Within PBEsol, PdLaSb in F-43m is found to have a c44 of 30.55 GPa, a Poisson's ratio (Voigt–Reuss–Hill average) of 0.315, a longitudinal sound velocity v_l (polycrystalline) of 4.158 km/s, a S-wave velocity of the polycrystalline material of 2.160 km/s and a Debye temperature (elastic) of 244.2 K.

Al3P2As in P3m1 was studied in PBEsol+D3, where its calculated electronic band gap equals 1.23 eV.

Within r²SCAN, AlTa4Ge in I422 (remark: without LO-TO splitting) is found to have a highest optical phonon frequency at Γ of 425 cm^-1.

Within r2SCAN+D3(BJ), BaS2O6 in R3 is found to have a mean atomic volume of 18.9 Å³ per atom.

Within r2SCAN+D3(BJ), Nb3ZrS8 in P-3m1 (remark: without LO-TO splitting) is found to have a highest optical phonon frequency at Γ of 388 cm^-1.

SrSb2SnO6 in R3 was studied in LDA (remark: doubtful: it includes the strain energy of another functional's geometry), where its formation energy equals -2.01 eV atom⁻¹.

Within r²SCAN, AlMgGa4Ni6 in I4/mmm is found to have a formation energy of -0.39 eV atom⁻¹.

Within optB86b-vdW+U, KSmSe2 in R-3m is found to have a magnetic moment of 1.27 μ_B/atom.

Within N12-SX, GeSi2 in Imma (at 6 GPa) is found to have a calculated lowest direct bandgap of 1.601 eV.

NbTaSi2C4 in P3m1 (-4.5% biaxial strain in the (10-10) plane, other dimensions held) was studied in TM, where its strain energy per atom equals 85.87 meV atom⁻¹ and its average in-plane stress (tensile positive) equals -27.49 GPa.

In2RbCsBr6 in Cm was studied in PBEsol, where its a-axis lattice constant equals 15.63 Å, its b lattice parameter equals 9.107 Å, its unit cell dimension c equals 6.394 Å, its D_calc equals 3.682 g/cc, its average nearest-neighbor distance ⟨d_NN⟩ equals 2.766 Å and its ∠(a, c) of the conventional cell equals 113.2 °.

Al2ZnNiIr2Ti3 in Amm2 was studied in PBEsol (remark: doubtful), where its λ_ep equals 0.386 and its average distance an electron travels between collisions at room temperature equals 3.017 nm.

Within HISS, Ti3Sb in Pm-3m is found to have a density of states within about 0.2 eV of the Fermi energy of 0.789 states/eV per atom and an average Fermi velocity of 2.891 10⁵ m/s.

Ga2Ti6C in P-62m was studied in r2SCAN+SOC, where its formation energy equals -0.52 eV atom⁻¹.

SnPbTe2 in R3m (+2.4% uniaxial strain along [1-100], other dimensions held) was studied in PBEsol, where its strain energy per atom equals 3.279 meV atom⁻¹ and its stress along the uniaxial loading direction (positive for tension) equals 1.306 GPa.

Within MS0, La2Sr2O2Te3 in C2/m is found to have a formation energy of -2.41 eV atom⁻¹.